First-principles data

- hydroxylated α-cristobalite SiO$_2$(101) (single silanols, 4.9 OH/nm²), band of the O-H stretch of weakly hydrogen-bonded OH bonded to Si (the lower in wavenumber of 2 such; 3 modes per cell) at the reacting site before the step O-SiMe3* + AlCl3 → O-AlCl2* + SiMe3Cl (earlier: SiMe3(NMe2) binds at O-H and loses NMe2 as HNMe2), 1.6 nm² supercell: DFT-PBEsol (remark: such values missed their lab check in r2SCAN+rVV10) intensity-weighted average harmonic wavenumber 3489 cm⁻¹
- OH-terminated α-Al$_2$O$_3$(0001) with 15.3 bridging OH nm⁻², band of the O-H stretch of hydrogen-bonded OH bonded to two Al and Ru (one mode per cell) at the reacting site after the step Ru(chd)(CO)3 → Ru(chd)(CO)2* + CO (chd = 1,3-cyclohexadiene), 1.4 nm² supercell: DFT-PBEsol (remark: such values missed their lab check in r2SCAN+rVV10; the product may have lower forms) harmonic frequency 3275 cm⁻¹
- 4H-SiC, C$_{i}$–C$_{i}$, 4H polytype, charge +1, Cs symmetry, local vibrational mode: the 3rd highest of 4, shared by the defect's C and C: RPBE at r²SCAN's lattice harmonic vibrational frequency 1201 cm⁻¹
- uncovered (0001) face of ruthenium, band of the antisymmetric deformation of CH3 bonded to Si (mixed with the antisymmetric deformation of CH3 bonded to Ru and Si; 2 modes per cell) at the reacting site before the step SiMe3* → SiMe2* + Me* (earlier: SiMe3(NMe2) dissociates at its bond to NMe2), 1.0 nm² supercell: DFT-PBEsol (remark: such values missed their lab check in r2SCAN+rVV10) intensity-weighted average harmonic wavenumber 1376 cm⁻¹
- cubic Y2O3 in Ia-3, Ca on Y's site next to Si on Y's site, charge 0, C1 symmetry, local vibrational mode: the 3rd highest of 4, mainly a stretch of O-Si: RPBE at r²SCAN's lattice (remark: its lab check passed, but had no case like this) harmonic vibrational frequency 738 cm⁻¹
- alpha-GaN, F$_{i}$–Cd$_{Ga}$, charge -1, C1 but nearly Cs symmetry, local vibrational mode: the 5th highest of 8, mostly of atoms other than the defect's F, in a phonon gap: DFT-r2SCAN (remark: its lab check passed, but had no case like this) harmonic vibrational frequency 489 cm⁻¹, mode wavenumber in the harmonic approximation (one N 2.34 Å from the defect's F labelled as ¹⁵N rather than ¹⁴N) 477 cm⁻¹
- Si(111) surface with all other sites capped by H, band of the rock of SiH2 bonded to Cl and Si (mixed with the motion of the slab's own bonds; one mode per cell) at the reacting site after the step SiH2Cl2(g) → SiH2Cl* + Cl* (at two neighbouring top atoms (bare Si and bare Si)), 1.2 nm² supercell: r²SCAN+rVV10 (remark: the product may have lower forms) harmonic frequency 487 cm⁻¹, ν̃_harm with H replaced by ²H 408 cm⁻¹
- uncovered (110) face of molybdenum, band of the C-H stretch of CH bonded to two C and O (one mode per cell) at the reacting site after the step AlMe2(OiPr) → AlMe(OiPr)* + Me*, 1.1 nm² supercell: DFT-PBEsol (remark: such values missed their lab check in r2SCAN+rVV10; the product may have lower forms) harmonic frequency 2634 cm⁻¹